compound & space group & system & theory & result \\
\hline
monoclinic LaB$_5$O$_9$ & P2$_1$/c & - & r2SCAN meta-GGA & rms vibrational amplitude of O in the a direction at 298 K 0.083 Å; RMS atomic displacement (O, b axis, 298 K) 0.084 Å; √⟨u_c²⟩ of O at 298 K 0.082 Å \\
Ca3Ce2ZrN6 & C2/m & at 300 K & r2SCAN meta-GGA & phonon frequency at 50% of cumulative κ$_{lat}$ (grain size 100 nm) 92 cm⁻¹; phonon frequency at 90% of cumulative κ$_{lat}$ (grain size 100 nm) 247 cm⁻¹ \\